* chalcopyrite cadmium tin phosphide: DFT-r2SCAN V/N 25.5 Å^3/atom
* PbGe5SSe5 (Pm): DFT-PBEsol V/N 22.6 Å^3/atom